yttrium indium oxide Y<sub>2</sub>InO (R-3m) by AM05 -> calculated band gap 0.00 eV
Be<sub>3</sub>Zn<sub>3</sub>S<sub>5</sub>Se (P3m1) by hybrid DFT (HSE06) -> calculated band gap 3.05 eV
ordered Ge<sub>0.125</sub>Si<sub>0.875</sub> (Cmm2), on the lattice of SnSi7 by GFN1-xTB (tight binding) -> calculated band gap 0.16 eV
Al<sub>8</sub>NP<sub>7</sub> (P-4m2) by TPSSh -> calculated band gap 1.51 eV
W<sub>3</sub>MoSe<sub>2</sub>Te<sub>6</sub> (P3m1), -1.2% uniaxial strain along [1-100] by hybrid DFT (HSE06) -> calculated band gap 0.65 eV
ilmenite-type ZnGeO3 (R-3) by DFT-PBEsol -> calculated band gap 2.39 eV
vanadium carbide (VC) (Cmcm) by DFT (LDA) -> calculated band gap 0.00 eV [experiment: VC (NaCl type, Fm-3m): band gap = 0 eV (a metal, no gap)]
rock-salt BaO (Fm-3m), +1% biaxial strain in the (001) plane by hybrid DFT (HSE06) -> calculated band gap 3.21 eV [experiment: unstrained BaO (Fm-3m): band gap = 4.2 eV (single crystal)]
magnesium orthogermanate (Mg<sub>2</sub>GeO<sub>4</sub>) (Fd-3m), +2.4% uniaxial strain along [001] by r²SCAN-L -> calculated band gap 3.48 eV [experiment: Mg2GeO4 (spinel, Fd-3m): optical gap = 5.1 eV (film, spectroscopic ellipsometry)]
Au<sub>3</sub>NbSe<sub>2</sub>Te<sub>2</sub> (Cmm2) by evGW0@r²SCAN -> calculated band gap 1.41 eV
Ni2CoGa (F-43m) by hybrid DFT (HSE06) -> calculated band gap 0.00 eV
TaMoPt2Al4 (Pmmm) by DFT-PBEsol -> calculated band gap 0.00 eV
carbon (C) (Fd-3m), -1.5% uniaxial strain along [110], other dimensions held by DFT (r2SCAN) -> calculated band gap 4.23 eV [experiment: unstrained C (diamond, Fd-3m): band gap = 5.3 eV (0 K)]
potassium palladium oxide K<sub>2</sub>PdO<sub>2</sub> (Immm) by optB88-vdW -> calculated band gap 1.40 eV
Ge<sub>2</sub>SiC (P-4m2) by MS2 -> calculated band gap 0.00 eV
Mn-Fe compound MnFe<sub>2</sub> (Cmcm), +2.4% biaxial strain in the (100) plane by hybrid DFT (HSE06) -> calculated band gap 0.00 eV
CsBrF<sub>2</sub> (R-3m) by DD-RSH-CAM -> calculated band gap 8.32 eV
InGaB2N4 (I-42m) by LAK -> calculated band gap 2.68 eV
CaPd7 (Fm-3m) by DFT (LDA) -> calculated band gap 0.00 eV
BaSr<sub>3</sub>SbBr<sub>5</sub> (Imm2) by hybrid DFT (HSE06) -> calculated band gap 2.11 eV
InGaO2 (P3m1) by HSE06+D3(BJ) -> calculated band gap 0.84 eV
Hf4GeSn3 (P-43m) by r²SCAN+rVV10 (remark: doubtful: the gap is so narrow that the bands may be crossed or inverted) -> calculated band gap 0.12 eV
CsMgSb (P4/nmm) by DFT (r2SCAN) -> calculated band gap 1.16 eV
PbMg<sub>2</sub>ZnSeTe<sub>3</sub> (Amm2), on the lattice of HgMg2ZnSeTe3 by DFT (r2SCAN) -> calculated band gap 0.00 eV
CsKCd2SPo2 (Cm) by M06-HF -> calculated band gap 6.59 eV
BaSrInAsO<sub>6</sub> (F-43m) by DD-PBE0 -> calculated band gap 2.49 eV
Hg2SnSiP4 (I-4) by TM -> calculated band gap 0.65 eV
Ir<sub>2</sub>Bi<sub>2</sub>SeS (P2<sub>1</sub>) by hybrid DFT (HSE06) -> calculated band gap 1.27 eV
Ba2Ca2SiGeS8 (Pm) by evGW0@r²SCAN -> calculated band gap 4.53 eV
SbAs<sub>5</sub>P<sub>6</sub> (P31m) by r²SCAN+D4 -> calculated band gap 0.00 eV
Si6GeCSn4 (C2), +1.2% biaxial strain in the (001) plane by optB88-vdW -> calculated band gap 0.00 eV
ordered HgSe<sub>0.5</sub>Te<sub>0.5</sub> (P3m1) by TPSSh -> calculated band gap 0.00 eV